First-principles data

- AsS6Sb3 [Pmc21, orthorhombic], atomically thin sheet, 1 monolayer: HSE06+D3(BJ) (remark: doubtful) ionization potential 6.05 eV
- MoS5Te3W3 [Pm, monoclinic], neutral vacant sulfur site (Va_S) (site 5 of 5), 24 atoms/cell: r2SCAN+rVV10 (remark: doubtful) net spin moment of the cell 0.125 μB, largest spin moment on one atom 0.135 μB
- Co2Cu2GaInTi2 [P-4m2, tetragonal]: SOGGA density of states within about 0.4 eV of the Fermi level 0.791 states/eV per atom
- Ge9Sn [I-4m2, tetragonal], neutral vacant germanium site (Va_Ge) (site 1 of 5), in the germanium-rich limit, using a cell of 30 atoms: PET-OMat-S (machine-learned potential) formation energy 2.36 eV
- CMgN2 [R-3m, rhombohedral]: HSE06 hybrid DFT formation energy -0.64 eV per atom [measured: formation enthalpy = -60.3 kcal/mol (298 K)]
- AuCu2La [Cmcm, orthorhombic]: r2SCAN+SOC computed band gap 0.00 eV
- Au5MgPd2 [Pbam, orthorhombic], substitutional silver impurity at the palladium site (Ag_Pd), 1 out of 8: HSE06 hybrid DFT substitution energy 0.56 eV
- Al5SrZn2 [Immm, orthorhombic], (010) facet, d_slab = 18.3 Å: r2SCAN meta-GGA work function 4.04 eV